DFT results

We ran r²SCAN on Pd2In2Bi (P4/mbm, No. 127) and found that its Re(ε) at 633 nm is -14 and its ε″(633 nm) is 24.